Computed values

## amorphous In-Ga-Zn oxide (In:Ga:Zn = 2:1:1), O atom (bonded to 3 In and 1 Zn; 3.95 Å from the defect) at interstitial H (charge -1; as H on metal; nearest metals Zn at 1.7 Å, Zn at 1.7 Å, In at 2.5 Å, Ga at 3.0 Å and Zn at 3.2 Å)
r2SCAN results
remark: not checked against measurements; a learned potential made the glass; usually not the lowest form at this charge; without the cell's charged background, about 0.2 eV higher per unit of positive charge; with the core hole its sign may differ
initial-state O 1s binding-energy shift (relative to its element's mean in the defect-free film): 0.29 eV
initial-state O 1s binding-energy shift (relative to the same atom without the defect): 0.02 eV

## amorphous phase of In-Ga-Zn-O with 1:3:6 cation stoichiometry, Ga atom (bonded to 4 O; 2.86 Å from the defect) at an O vacancy (charge +2; the missing O was bonded to 1 In, 2 Ga and 1 Zn; nearest metals Zn at 2.3 Å, In at 2.6 Å, Ga at 2.8 Å, Ga at 2.9 Å and Ga at 3.1 Å)
LAK on r2SCAN geometries results
remark: such values missed their lab check; a learned potential made the glass
quadrupole coupling C_Q of ⁷¹Ga: -20.0 MHz

## interstitial H in amorphous In-Ga-Zn oxide (In:Ga:Zn = 3:1:2), 168-atom sample no. 1
HISS + transition-state theory with r2SCAN prefactors results
remark: a learned potential made the glass; the activation energy is too high, to judge by measurements
log10 of the defect's diffusivity in cm²/s (charge +1, at 100 °C): -15.2
log10 of the defect's diffusivity in cm²/s (charge +1, at 200 °C): -12.5
log10 of the defect's diffusivity in cm²/s (charge +1, at 300 °C): -10.8
log10 of the defect's diffusivity in cm²/s (charge +1, at 400 °C): -9.6

## bare AlN(10-10), C atom (in C6H18HfN3; bonded to 3 H and N; C-N 1.46 Å) of the adsorbed product of the step Hf(NMe2)4 → Hf(NMe2)3* + NMe2*, coverage 1.08 per nm²
PBEsol ΔSCF on r2SCAN+rVV10 geometries results
remark: not checked against measurements; the product may have lower forms
core-level C 1s binding-energy shift (relative to C bonded to 3 H and N in gaseous Hf(NMe2)4): -0.67 eV

## the gas-phase dissociation MeN=CH2⁺ → H2CN⁺ (rearranged) + CH3, parent molecule: N-methylmethanimine
ωB97M-V//ωB97X-D3(BJ) results
remark: not checked against measurements
dissociation energy at 0 K: 1.48 eV

## gas-phase dissociation Ni(CO)(CNMe) → Ni(CO) + CNMe, CNMe: methyl isocyanide
ωB97M-V//ωB97X-D3(BJ) results
remark: not checked against measurements
bond dissociation energy at 0 K: 1.90 eV

## 4H-carborundum, Nb_{Si} defect, 1×10²⁰ cm⁻³ defects of charge +1 on quasi-cubic Si sites of the 4H lattice, mean over crystal directions, ignoring scattering by free carriers
PBEsol (partly with r2SCAN force constants) + T-matrix and Boltzmann transport results
remark: the same calculation in r2SCAN missed its lab check on dopants that give free carriers; from a small supercell, whose images affect the defect strongly
lattice thermal conductivity at 300 K (with only the defect's mass change): 186 W/(m K)

## amorphous Al3O3N, one Ar atom, at one cell's lowest site, centred 2.08 Å from the nearest atom of the undisturbed glass, closest contact Ar to Al 2.39 Å
rev-vdW-DF2 on r2SCAN+rVV10 geometries results
remark: not checked against measurements; a learned potential made the glass
solution energy (from the free gas, negative if bound): 2.38 eV

## interface between Si4O5N2 and Si(001), Si dangling bond (backed by three Si, a centre of the Pb family) near the interface, 0.9 Å into the Si from interface 1, total charge 0, reaction: Si-H → bare Si + H on a nearby anion
HSE06 results
remark: one path at one site in one model; the bonds that change differ from those named; this method missed its lab check
forward barrier: 2.00 eV
reverse barrier: 0.89 eV
reaction energy (final less initial state): 1.11 eV

## elementary step RhCl3* + Si* → RhCl2* + SiCl* on Rh(111)
optB88-vdW//rev-vdW-DF2 results
remark: this method puts whole depositions too far uphill
reaction energy (each species adsorbed separately): -0.36 eV

## gas-phase dissociative ionization e⁻ + Ti(OMe)3(SMe) → Ti(OMe)2(SMe)⁺ + OCH3 + 2 e⁻
PBE0-D3(BJ)//ωB97X-D3(BJ) results
remark: not checked against measurements
thermochemical threshold energy at 0 K: 10.62 eV

## monoclinic P21/c Hf0.75Zr0.25O2, fully relaxed Hf24Zr8O64 supercell, one special quasi-random structure
r2SCAN+rVV10 results
mean Bader charge of Hf: 2.72 e
mean Bader charge of Zr: 2.68 e
mean Bader charge of O: -1.36 e

## CH3NCHO(ads) → CH3NCO(ads) + H(ads) on the Cu(111) surface
harmonic transition-state theory on rev-vdW-DF2 results
remark: this method missed its lab check on barriers
log10 of the forward rate constant in s⁻¹ (200 °C): 0.8
log10 of the forward rate constant in s⁻¹ (300 °C): 3.0
log10 of the forward rate constant in s⁻¹ (400 °C): 4.6
log10 of the backward rate constant in s⁻¹ (300 °C, per site at unit coverages): 9.1

## the gas-phase dissociative electron attachment e⁻ + GaMe2(CF3) → GaMe(CF3) + CH3⁻
ωB97M-V//ωB97X-D3(BJ) results
remark: not checked against measurements
thermochemical threshold energy at 0 K: 3.22 eV

## unpassivated W(110) surface, reaction WF5* → WF4* + F* (further dissociation; following WF6 → WF5* + F*; the grafted W is bonded to four W of the surface), 1.13 nm² surface cell
r2SCAN+rVV10 results
Bader charge of the reacting W atom at the transition state: 1.91 e
Bader charge of the reacting F atom at the transition state: -0.70 e

## aqueous-phase Si–H hydrolysis by H2O in the Si(SiH3)3-H cluster model of Si, microsolvated by 3 additional waters, in pure water, associative channel
ωB97M-V/C-PCM//B3LYP-D4 results
remark: this method missed its lab check; the change with temperature is unreliable
log10 of the Eyring rate per bond in s⁻¹ (80 °C, in pure water): -11.5
log10 of the Eyring rate per bond in s⁻¹ (160 °C, in pure water): -8.5

## cubic gallium(III) arsenide (GaAs) in F-43m, Fe_Ga at the Ga core of the 30° Shockley partial dislocation, Burgers vector 1/6⟨112⟩, line along ⟨110⟩, glide plane (111), core structure: glide set, with its core atoms paired along the line, one defect per 16.0 Å of line
HSE06 on r2SCAN geometries results
remark: the same calculation in r2SCAN missed its lab check in Si; includes the potential of a charged line, which depends on the cell
binding energy to the dislocation (positive if they attract, Fermi level at mid-gap, charge +1 at the core and -1 in the bulk): 0.17 eV
binding energy to the dislocation (positive if they attract, charge -1): 0.15 eV

## gaseous AlH3(NHMe2)
PBE0-D3(BJ) results
dipole moment: 5.30 D
HOMO energy: -7.36 eV
theoretical HOMO-LUMO gap: 6.79 eV
zero-point energy: 304.9 kJ/mol
standard entropy at 298 K: 334 J/(mol K)
harmonic wavenumber of the strongest infrared band: 1827 cm-1

## amorphous phase of In-Ga-Zn-O with 4:2:3 cation stoichiometry, O atom (bonded to 1 In, 1 Ga and 1 Zn; 3.74 Å from the defect) at an O vacancy (charge +2; the missing O was bonded to 2 In, 1 Ga and 1 Zn; nearest metals Zn at 1.8 Å, Ga at 2.5 Å, In at 2.6 Å, In at 2.7 Å and Zn at 3.5 Å)
r2SCAN results
remark: such values missed their lab check; a learned potential made the glass; the structure isn't a minimum in HSE06
quadrupole coupling C_Q of ¹⁷O: 5.28 MHz
field-gradient asymmetry η: 0.37

## gas-phase reaction Si(NMe2)2 → Si(NMe2) + NMe2
a collision-limit estimate on CCSD(T)//PBE0-D3(BJ) results
remark: not checked against measurements
log10 of an upper bound on the high-pressure rate constant in s⁻¹ (200 °C): -18.7
log10 of an upper bound on the high-pressure rate constant in s⁻¹ (300 °C): -12.0
log10 of an upper bound on the high-pressure rate constant in s⁻¹ (400 °C): -7.4

## gaseous RhH⁺, cation of: rhodium monohydride
ωB97M-V//ωB97X-D3(BJ) results
ground-state spin multiplicity: 2

## adsorbate-free anatase TiO2(101), reaction MoO2Cl* → MoO2* + Cl* (further dissociation; following MoO2Cl2 → MoO2Cl* + Cl*; the grafted Mo is bonded to two O of the surface), 1.16 nm² surface cell
rev-vdW-DF2//r2SCAN+rVV10 results
remark: not checked against measurements
reaction energy: 0.08 eV
reaction energy (to the product, at the best site found): -0.14 eV

## amorphous MoO3 with 4.1 OH per nm² (a model of molybdenum's native oxide), reaction SiMe2(NMe2)2 → SiC6H18N2(H)* (in which the surface's O-H bond parts, with what it took from the surface in brackets; SiMe2(NMe2)2 = bis(dimethylamino)dimethylsilane), 1.46 nm² cell
rev-vdW-DF2//r2SCAN+rVV10 results
remark: not checked against measurements; one patch of a glass that a learned potential made
reaction energy (from the separated reactants to the adsorbed products): -1.62 eV

## La,Y-codoped polar orthorhombic (Pca2_1) Hf0.5Zr0.5O2 with La on 3.12% and Y on 3.12% of the cation sites and compensating vacancies on 1.56% of the O sites, fully relaxed Hf15Zr15LaYO63 supercell, one special quasi-random structure
LDA results
mean static permittivity (at fixed strain): 23.2
static permittivity along the long axis a (at fixed strain): 20.5
static permittivity along b (at fixed strain): 24.6
static permittivity along the polar axis c (at fixed strain): 24.5